1. clean β-Mo₂N(001) slab, ordered monolayer of the phosphonic acid C4H11O3P (R-PO(OH)2 → RPO3H* + ½ H2, R = butyl), packing density 3.69 molecules/nm², 2 per supercell: r2SCAN+rVV10 on rev-vdW-DF2 geometries (remark: not checked against measurements; r2SCAN+rVV10's magnetism here may be an artefact) bare-surface work function Φ_0 3.80 eV
2. *CH₃CH₂OH → *CH₃CH₂O + *H on Ru(0001) predosed with chlorine to 5.9 atoms nm⁻², surface cell area 1.02 nm²: RPBE//rev-vdW-DF2 forward activation barrier from the adsorbed reactant 1.09 eV, reverse activation energy relative to the separately adsorbed products 0.67 eV, change in transition-state energy from the clean surface, with both energies relative to the gas 0.08 eV
3. chlorinated m-HfO₂(1̄11) with 9.2 Cl/nm², ligand transfer Cl* + Htfac → tfac* + HCl (tfac = trifluoroacetylacetonate), which hands tfac to a top Hf atom (originally bonded to 4 O and 3 Cl), 1.31 nm² surface cell: RPBE//r2SCAN+rVV10 (remark: not checked against measurements; a far lower form of the product probably exists; includes the strain of a crowded layer) reaction energy at infinite separation of both reactants and products 1.28 eV, reaction energy with products still adsorbed, relative to the separated reactants 1.38 eV, E_des(product) -0.10 eV
4. hafnon (hafnium silicate), point defect Niᵢ, under the most favourable growth conditions for the dopant, Δμ_Ni = 0 eV relative to the elemental phase: r2SCAN with HSE06 band edges (remark: a lower state may be missing; not checked against measurements) formation energy (charge +2, Fermi level at VBM) -3.45 eV, formation energy (charge +1, Fermi level at VBM) -0.09 eV, formation energy (charge 0, Fermi level at VBM) 4.45 eV, formation energy (charge -1, Fermi level at VBM) 10.73 eV, formation energy (charge -2, Fermi level at VBM) 16.21 eV, formation energy (charge -3, Fermi level at VBM) 23.09 eV
5. oxygen vacancy near the SiO₂/Si(111) interface, 2-coordinated site (all Si) in amorphous SiO₂, 2.4 Å away from interface 1: r2SCAN (remark: one site in one model; one charge is only metastable; the carrier is trapped on other atoms nearby; its rebonding leaves an atom further out short of a bond; the same calculation in HSE06 missed its lab check) energy of the +2/+1 charge transition level above the valence-band maximum of silicon -0.19 eV, energy of the +1/0 charge transition level above the valence-band maximum of silicon -0.94 eV
6. clean Rh(111), surface Rh atom (bonded to H and 9 Rh; level with the adsorbate-free surface's top heavy atom; one of 2 alike) beside the adsorbed product of the step NH3 → NH2* + H* (NH3 dissociates at a bond to H), 1.01 nm⁻² coverage: r2SCAN on r2SCAN+rVV10 geometries (remark: the product may have lower forms) Q_Bader of Rh (ground state) -0.01 e, final-state partial charge on Rh from Bader analysis, including the charge of the core hole -0.13 e
7. amorphous Al2O3 on amorphous InGa3Zn2O8, O atom (bonded to 2 Ga at 1.85 to 1.89 Å and 1 Zn at 2.05 Å; 4.7 Å from the defect's centre; 1.0 Å into the amorphous InGa3Zn2O8 from the interface) at N on O's site with added H (charge 0; 1.0 Å into the amorphous InGa3Zn2O8 from the interface) in a stack: r2SCAN ΔSCF on HSE06 geometries (remark: atoms' shifts narrowly missed their lab check; one small model of the interface) O 1s chemical shift relative to the same atom in the absence of the defect 0.01 eV
8. the reaction CH3CH2I* → CH3CHI* + H* on Ir(111) precovered with 2.5 Me-amd per nm², 1.61 nm² cell, Me-amd: N,N'-dimethylacetamidinate: RPBE//rev-vdW-DF2 (remark: the clean surface's cell may differ in width) change in transition-state energy from the clean surface, with both energies relative to the gas 1.38 eV